Q: What does r2SCAN meta-GGA give for WTi2Si2 (P4/mbm)?
A: The ratio of the second-greatest to the greatest of the three principal plasma energies is 1, the share of sunlight that a flat surface absorbs is 44 %, the transmittance of daylight through a film 200 nm thick is 0.00 %, the plasmonic quality −ε1/ε2 at 555 nm is 0.00, the reflectance at 555 nm is 49 % and the contrast of the reflectance between polarisations at 555 nm is 10 points.

Task: estimate the r2SCAN meta-GGA result for Rh6Sn4B (P63/mmc).
Answer: ratio of the second-greatest to the greatest of the three principal plasma energies 0.59, share of sunlight that a flat surface absorbs 43 %, transmittance of daylight through a film 10 nm thick 20 %, plasmonic quality −ε1/ε2 at 633 nm 0.00, reflectance at 633 nm 61 % and contrast of the reflectance between polarisations at 633 nm 18 points

Task: estimate the r2SCAN meta-GGA result for YZr2Sn (Cmcm).
Answer: ratio of the second-greatest to the greatest of the three principal plasma energies 0.73, share of sunlight that a flat surface absorbs 45 %, transmittance of daylight through a film 200 nm thick 0.00 %, plasmonic quality −ε1/ε2 at 555 nm 0.00, reflectance at 555 nm 53 % and contrast of the reflectance between polarisations at 555 nm 7 points

Q: What does r2SCAN meta-GGA give for double perovskite OsCoSr2O6 (I4/m)?
A: The ratio of the second-greatest to the greatest of the three principal plasma energies is 0.36, the share of sunlight that a flat surface absorbs is 72 %, the transmittance of daylight through a film 10 nm thick is 73 %, the plasmonic quality −ε1/ε2 at 633 nm is 0.00, the reflectance at 633 nm is 25 % and the mean ε2 of the transitions between bands from 800 to 2500 nm is 5.6.

Task: estimate the r2SCAN meta-GGA result for V2CuTe4 (Pm).
Answer: ratio of the second-greatest to the greatest of the three principal plasma energies 0.81, share of sunlight that a flat surface absorbs 61 %, transmittance of daylight through a film 10 nm thick 41 %, plasmonic quality −ε1/ε2 at 633 nm 0.00, reflectance at 633 nm 37 % and contrast of the reflectance between polarisations at 633 nm 7 points

Task: estimate the r2SCAN meta-GGA result for Fe6CoAl (P4/mmm).
Answer: ratio of the second-greatest to the greatest of the three principal plasma energies 0.93, share of sunlight that a flat surface absorbs 37 %, transmittance of daylight through a film 200 nm thick 0.00 %, plasmonic quality −ε1/ε2 at 555 nm 0.08, reflectance at 555 nm 54 % and contrast of the reflectance between polarisations at 555 nm 2 points

Task: estimate the r2SCAN meta-GGA result for TiScN (Pmc2_1).
Answer: ratio of the second-greatest to the greatest of the three principal plasma energies 0.89, share of sunlight that a flat surface absorbs 51 %, transmittance of daylight through a film 10 nm thick 28 %, plasmonic quality −ε1/ε2 at 633 nm 0.00, reflectance at 633 nm 48 % and contrast of the reflectance between polarisations at 633 nm 3 points

Task: estimate the r2SCAN meta-GGA result for Rh2Zr5 (C2/c).
Answer: ratio of the second-greatest to the greatest of the three principal plasma energies 0.90, share of sunlight that a flat surface absorbs 40 %, transmittance of daylight through a film 200 nm thick 0.00 %, plasmonic quality −ε1/ε2 at 555 nm 0.06, reflectance at 555 nm 55 % and contrast of the reflectance between polarisations at 555 nm 6 points